{"formula": "zircon-type yttrium orthovanadate", "case": "(100)-plane biaxial strain: +2%", "xc": "SCAN", "directionally averaged hole effective mass (harmonic mean) [m_0]": 4.293}
{"formula": "IrAl3", "sg": "#194", "xc": "DFT-HSE06", "electronic density of states near the Fermi level (within about 0.2 eV) [states/eV per atom]": 0.162}
{"formula": "YbMnIn5", "sg": "#123", "xc": "DFT-PBEsol", "atomic volume [Å3/atom]": 22.5}
{"formula": "Ti4AlGaC2", "sg": "#187", "xc": "DFT (LDA)", "electronic density of states near the Fermi level (within about 0.2 eV) [states/eV per atom]": 0.323}